Computed values

## rock-salt MgO with 12 Be for Mg in 16 formula units, lowest arrangement found, stress-free, space group I4132
r²SCAN+rVV10 results
remark: not checked against measurements; the rock-salt cell is probably only metastable; the structure is a saddle, not a minimum
calculated band gap: 7.67 eV

## the 180° domain wall on (010) in polar orthorhombic (Pca21) ZrO2, with the tetragonal pattern reversed and the polar layers shifted by half a cell, strained across the polar axis by 0% along a and -3% along b
r²SCAN+rVV10 results
remark: not checked against measurements
calculated band gap (of a single domain, on the supercell's k-mesh): 4.34 eV
calculated band gap (with the walls, on the supercell's k-mesh): 4.19 eV
VBM position relative to the single-domain VBM: 0.12 eV
CBM shift with respect to the single domain: -0.03 eV

## 5-layer stack of BN in Ab Ba Cb Bc Cb stacking, stacking sequence read from the bottom up, capital letters denote anions
LDA results
remark: not checked against measurements
calculated band gap: 4.02 eV

## rutile-phase TiO2 with 1 substitutional Zr on the Ti sublattice per 8-formula-unit supercell, P1 phase, epitaxially strained in the (101) plane to match SnO2
DD-PBE0 on r²SCAN+rVV10 geometries results
remark: not checked against measurements; for one orientation of the dopants
calculated band gap: 3.46 eV

## charge-compensated Sc-doped HfO2, space group Pbcn (No. 60), 6.25% cation-site doping, 1.56% of O sites vacant, zero external stress, random alloy modelled by one Hf30Sc2O63 SQS
HSE06 on r²SCAN+rVV10 geometries results
remark: not checked against measurements
calculated band gap (counting any defect levels): 5.35 eV

## Ge-substituted Pca2₁ ZrO2, 6.25% of cation sites, Zr30Ge2O64 SQS supercell, one configuration, matched to the polar phase's (001) plane at 0% biaxial strain, own lowest-energy orientation
HSE06 on r²SCAN+rVV10 geometries results
remark: not checked against measurements
calculated band gap (counting any defect levels): 5.44 eV

## AlN (wurtzite), Mg content 25% and Ti content 25% of cation sites, zero stress, single Al24Mg12Ti12N48 SQS, homogeneous polarization switching via the nonpolar h-BN-like phase
HSE06 on r²SCAN+rVV10 geometries results
calculated band gap (at the transition state): 2.07 eV

## tetragonal HfO2 (P42/nmc) whose cation sites are 12.5% La and 6.25% Ti and whose O sites are 3.12% vacant for charge compensation, zero external stress, random alloy modelled by one Hf26La4Ti2O62 SQS
PBEsol results
remark: not checked against measurements; the tetragonal cell is distorted, and is tetragonal only on average
calculated band gap (counting any defect levels): 3.15 eV

## wurtzite Al0.75Sc0.25N with In on 8.33% of the cation sites, stress-free, one quasi-random Al32Sc12In4N48 cell
r2SCAN results
remark: the same calculation in HSE06 missed its lab check
calculated band gap (counting any defect levels): 3.69 eV

## a bilayer of WSSe (Se-W-S from the bottom) on WSSe (S-W-Se from the bottom) in AbA BcB stacking, sites lettered from the bottom, anions in capitals
HSE06 on r²SCAN+rVV10 geometries results
remark: not checked against measurements
calculated band gap: 2.03 eV

## polar orthorhombic ZrO2 (space group 29) with cation-site Mg at 6.25% and compensating O vacancies on 3.12% of the O sublattice, zero stress, one Zr30Mg2O62 SQS supercell, best unconstrained minimum-energy path found for switching 32 f.u.
HSE06 on r²SCAN+rVV10 geometries results
calculated band gap (at the transition state): 5.46 eV

## rutile TiO2 with 1 Zr for Ti in 8 formula units, (001) film at -2% biaxial strain, space group C2/m
DD-PBE0 on r²SCAN+rVV10 geometries results
remark: not checked against measurements
calculated band gap: 3.21 eV